{"compound": "hexagonal La2O3 with a bare (0001) surface", "system": "O atom (bonded to C, and to 2 La of the surface) of intact adsorbed acetic acid, areal coverage of 0.83 per square nanometer", "method": "r2SCAN ΔSCF on r2SCAN+rVV10 geometries", "remark": "not checked against measurements; at best metastable, as a reacted form is lower; a little less sure, as it converged slowly", "O 1s core-level shift (CLS) from the line of O bound to C in gas-phase AcOH [eV]": -3.29, "final-state relaxation contribution to the O 1s chemical shift from oxygen bonded to carbon in the free AcOH molecule [eV]": -2.13}
{"compound": "interstitial H near the interface of orthorhombic HfO2(100) on amorphous SiO2", "system": "0.7 Å into the amorphous SiO2 from interface 1, bonded to 1 O at charge +1, bonded to 1 Si at charge -1", "method": "HSE06", "remark": "one site in one model; this method missed its lab check; includes rebonding", "ΔQ between the relaxed geometries of charge states +1 and -1 [amu^½ Å]": 8.1}
{"compound": "4H-SiC", "system": "P on the C site adjacent to Mg on the Si site (PC–MgSi), 4H polytype, charge +1, spin 1, on the quasi-cubic site of C and the quasi-cubic site of Si, about Cs symmetry, nucleus: C with 4 Si at 1.87 to 1.90 Å, 2.85 Å from the atom with the most spin, mean of 2 alike", "method": "HSE06", "smallest-magnitude principal value of the ¹³C hyperfine tensor [MHz]": 2.77, "intermediate-magnitude principal value of the ¹³C hyperfine tensor [MHz]": 3.04, "¹³C hyperfine tensor eigenvalue with the largest absolute value [MHz]": 11.2, "core-polarization contribution to the ¹³C isotropic hyperfine coupling constant [MHz]": -3.00}
{"compound": "Rh", "space_group": "Fm-3m", "system": "In randomly substituted for Rh, c = 12.0/100 per lattice site", "method": "PBEsol", "root-mean-square displacement of atoms from their ideal lattice positions [angstrom]": 0.08, "ε_max, largest principal strain against the volume-matched perfect crystal, in any cell, ±2 pp [%]": 0.2}
{"compound": "Ru", "space_group": "P6_3/mmc", "system": "ordered W-for-Ru substitution (1 per 16 Ru sites), charge-neutral Ru15W cell with P-6m2 symmetry, under [0001] uniaxial tensile stress, remaining stresses zero", "method": "r2SCAN", "spacing of the Ru-Ru neighbours stretched most by the load at 11.2% strain in tension [angstrom]": 2.843, "spacing of the Ru-Ru neighbours stretched most by the load at 11.9% strain in tension [angstrom]": 2.927, "spacing of the Ru-Ru neighbours stretched most by the load at 12.5% strain in tension [angstrom]": 2.983, "spacing of the Ru-Ru neighbours stretched most by the load at 12.8% strain in tension [angstrom]": 3.009, "spacing of the Ru-Ru neighbours stretched most by the load at 13.1% strain in tension [angstrom]": 3.030, "spacing of the Ru-Ru neighbours stretched most by the load at 13.4% strain in tension [angstrom]": 3.046}
{"compound": "isolated Mg adatom at the B-type step (triangular microfacet) on Ag(111)", "method": "r2SCAN+rVV10", "dNN(Ag) at the step foot [angstrom]": 2.73, "net Bader charge at the bottom of the step [e]": 1.23, "Hirshfeld spin moment, absolute value, at the step's foot [μB]": 0.00}
{"compound": "ZnO(10-10) (wurtzite), fluorinated, 11.9 F per square nanometre", "system": "O atom (in C5HF6O2; bonded to C, and to Zn of the surface) of reacted hexafluoroacetylacetone (enol) (split into C5HF6O2 (on Zn) and H (on O)), areal coverage of 0.75 per square nanometer", "method": "PBEsol ΔSCF on r2SCAN+rVV10 geometries", "remark": "its lab check passed, but had no case like this; the surface is metastable, as it has a lower form; other products may be lower", "binding energy Eb of the oxygen 1s level with respect to the vacuum level of the surface without adsorbates (calibrated to one measured line) [eV]": 538.15, "binding energy offset of the oxygen 1s photoemission peak from the substrate's own peak [eV]": 0.95}
{"compound": "a-Ti54Si36O10", "system": "static configuration from a melt quench", "method": "PBEsol + Kubo-Greenwood", "remark": "the same calculation in r2SCAN missed its lab check on glasses; a learned potential made the glass", "residual dc resistivity [uOhm cm]": 206}
{"compound": "dissociative ionization of gaseous TiF4(OH2) into TiF3(OH2) + F⁺ + 2 e⁻ by electron impact", "method": "CCSD(T)//ωB97X-D3(BJ)", "remark": "not checked against measurements; some of this molecule's thresholds have a large triples correction", "thermodynamic threshold (T = 0 K) [eV]": 22.84}
{"compound": "the reaction MoO2Br2* → MoOBr2* + O* on Si-terminated tetragonal MoSi2(112) precovered with 6.5 CH3 per nm²", "system": "1.24 nm² cell", "method": "harmonic transition-state theory on optB88-vdW//rev-vdW-DF2", "remark": "the same calculation in rev-vdW-DF2 missed its lab check on clean surfaces' barriers; the surface itself rearranges; the layer rearranges into a higher form than its reference, and a lower one may exist; it may split as it lands; the layer has a lower arrangement that the search missed; the saddle has no imaginary mode on a rigid slab; may include a further rebuilding of the surface; may be too fast, as any rise to the separated fragments isn't counted", "log10 k_fwd (s⁻¹) at 200 °C": 8.6, "log10 k_fwd (s⁻¹) at 300 °C": 9.3, "log10 k_fwd (s⁻¹) at 400 °C": 9.8}
{"compound": "gaseous V(OH)(OEt)3", "system": "name: triethoxo(hydroxo)vanadium", "method": "B2GP-PLYP-D3(BJ)//ωB97X-D3(BJ)", "remark": "not checked against measurements", "IE_v [eV]": 6.78, "ionization energy (adiabatic) [eV]": 6.22, "EA_vert [eV]": 0.18, "EA_adiab [eV]": 1.15, "vertical electron detachment energy of the anion [eV]": 1.78}
{"compound": "rutile SnO2", "system": "Ta on the Sn site adjacent to N on the O site (TaSn–NO), charge state 0, Cs symmetry", "method": "RPBE at r2SCAN's lattice", "nitrogen–tantalum bond distance in the defect center [angstrom]": 1.902}
{"compound": "hydrogenated amorphous silicon carbide (SiC:H) with 42% H (modelled as Si40C44H60)", "system": "reaction Si-CH3 + HBr → Si-Br + CH4 of one molecule with one Si-CH3 bond, at one 1.87 Å bond picked for a low transition state, with the attacked Si bonded to 1 H and 3 C, and the leaving C to 3 H and 1 Si at angles of 107°, 112° and 114° to the bond", "method": "rev-vdW-DF2 on r2SCAN+rVV10 geometries", "remark": "not checked against measurements; the glass is a bond-switching model", "energy of the pre-reaction complex relative to the gas-phase molecule and the bare glass [eV]": 0.11}
{"compound": "amorphous InGaZnO4 surface at a coverage of 6.9 OH per nm²", "system": "C atom (in C4H12N2Zr; bonded to 3 H and N; one of 4 alike) of the adsorbed product of the step O-H* + O-Zr(NMe2)3* → (O)2Zr(NMe2)2* + HNMe2 (earlier: Zr(NMe2)4 binds at O-H and loses NMe2 as HNMe2), areal coverage of 0.86 per square nanometer", "method": "r2SCAN+rVV10", "remark": "one small patch, and a learned potential made the glass; the surface is metastable, as it has a lower form; the product may have lower forms", "min. C-H bond distance [angstrom]": 1.09, "C-H bond length (max) [angstrom]": 1.10, "C–N bond length [angstrom]": 1.45, "vertical distance above the highest heavy atom of the adsorbate-free surface [angstrom]": 1.5}
{"compound": "(101) face of α-cristobalite (SiO2) bearing 4.9 single silanols (≡Si–OH) per square nanometre", "system": "reaction O-TiBr3* + H2O → O-TiBr2(OH)* + HBr (co-reactant's ligand exchange; following O-H* + TiBr4 → O-TiBr3* + HBr; the grafted Ti is bonded to one O of the surface), periodic cell with a 1.63 nm² cross section", "method": "r2SCAN+rVV10", "saddle-point distance R(Ti···O) of the bond formed in the reaction [angstrom]": 1.84, "saddle-point distance R(H···O) of the bond formed in the reaction [angstrom]": 1.03, "saddle-point distance R(H···Br) of the bond formed in the reaction [angstrom]": 1.70, "transition-state O-H bond length, shorter of the two bonds broken [angstrom]": 1.19, "interatomic O-H distance at the TS for the longer of two bonds that break [angstrom]": 1.50, "saddle-point distance R(Ti···Br) of the bond broken in the reaction [angstrom]": 3.61}
{"compound": "SiMe3Cl adsorbed on GaN(10-10), with one F on each top Ga and one H on each top N", "system": "coverage 1.01 per nm², reacted: split into SiC3H9F (with F from the surface, unbound) and Cl (on Ga), 1 Si-Cl bond opened", "method": "rev-vdW-DF2//r2SCAN+rVV10", "remark": "not checked against measurements; other products may be lower", "reaction energy for chemisorption from the gas, with reaction at the surface (negative = exothermic) [eV]": -1.32}